First-principles data

Q: What does r²SCAN give for Y3Np2O10 (C2/m, monoclinic)?
A: The Fermi-level DOS including spin-orbit effects is 0.19 per eV per atom.